{"formula": "Pd", "case": "Cu(Pd), substitution level 1/27", "xc": "SevenNet-0 (machine-learned potential)", "substitution energy [eV]": -0.2}
{"formula": "orthorhombic Sb2Te3", "sg": "Pnma, No. 62", "case": "nanosheet, 2-layer slab", "xc": "HSE06@PBE", "electron affinity [eV]": 3.9}
{"formula": "SrNi2Ge2", "sg": "I4/mmm", "case": "(101) surface, 11.5 Å film", "xc": "PBE", "remark": "doubtful: it includes the strain energy of another functional's geometry", "surface energy [J/m2]": 1.0}
{"formula": "cubic Mg4Te3S", "sg": "Pm-3m, No. 221", "xc": "PBEsol", "transverse speed of sound in a polycrystal [km/s]": 2.839, "elastic Debye temperature [K]": 325.2}
{"formula": "tetragonal Ba3SrZr2Sn2O12", "sg": "I4mm, No. 107", "xc": "MACE-MPA-0 (machine-learned potential)", "remark": "doubtful: the cell and its end members may not have kept one structure", "energy of mixing from Ba2ZrSnO6 and Sr2ZrSnO6 in the P4/mmm structure [meV/atom]": 0.603}
{"formula": "antifluorite Rb2S", "sg": "Fm-3m", "case": "I substituting for S, 12.5% I", "xc": "PBEsol", "remark": "doubtful", "net spin moment of the cell [μB]": 0.102, "largest spin moment on one atom [μB]": 0.001}
{"formula": "orthorhombic Sb2Se3", "sg": "Pnma, No. 62", "case": "nanosheet, 2-layer slab", "xc": "PBE+D3(BJ)", "electron affinity [eV]": 4.2, "measured": "Sb2Se3 (Pnma): electron affinity = 4.15 eV"}
{"formula": "trigonal BiAlS3", "sg": "P3m1, No. 156", "case": "nanosheet, 2-layer slab", "xc": "PBE+D3(BJ)", "mean distance to the nearest neighbour [Å]": 2.422, "height between the outermost atoms [Å]": 15.89, "mean spacing of the layers [Å]": 9.411}